First-principles data

When a (101) slab of TlNaO2 (#141) (12.8 Å slab) is calculated with LDA, the ionization potential is 5.0 eV.
When a (001) slab of CrBr2 (chromium(II) bromide) (#136) (9.4 Å slab) is calculated with HISS, the ionization potential is 7.0 eV.